* α-quartz SiO2, substitutional As on the Si site paired with an O vacancy, charge -1, atom: Si with 3 O at 1.65 to 1.68 Å and 1 As at 2.60 Å, 1.6 Å from the defect: HSE06 ΔSCF on r²SCAN geometries (remark: such values missed their lab check; the frozen core may make Si's shifts 10 to 20% too large) core-level Si 2p binding-energy shift (relative to the perfect crystal) -2.72 eV
* gaseous Ca(O2CH)⁻, singlet, anion of: (formato)calcium: ωB97X-D3(BJ) Ca-O distance (center to ligand) 2.394 Å, O-Ca-O angle 55 degrees